Calculated properties

[LDA] In2Al4N5As (space group P3m1), Pb substituting for In (site 2 of 2), 1 in 8 (remark: doubtful): net spin moment of the cell = 0.000 μB, largest spin moment on one atom = 0.000 μB